First-principles data

## (1 0 0) SiGeN2O surface in P2_1, 4.8 Å film
r²SCAN results
surface energy: 1.79 J/m²

## (0 1 0) SnCa2O4 surface in Pbam, 9.7 Å film
LDA results
surface energy: 1.58 J/m²

## NbCo2Al in P4/mmm, (110) surface, 3.9 Å film
PBEsol results
surface energy: 2.33 J/m²

## (0 0 1) MnP-type PtSi surface, 5.9 Å film
PBEsol results
surface energy: 1.70 J/m²